First-principles data

In2IrO5 (space group #7); r2SCAN; largest atomic magnetic moment 0.29 μB; magnetic polarization J 0.01 T; spin polarization ratio at the Fermi energy (absolute value) 46 %; energy gain of the FM state over the most stable alternative spin configuration -6 meV per magnetic atom
FePd3Si2 (space group #11); r2SCAN; mass per unit volume 8.78 g/cm3; energy relative to competing phases 69 meV atom⁻¹; atomisation energy per atom 4.89 eV per atom; DOS at the Fermi level 0.20 per eV per atom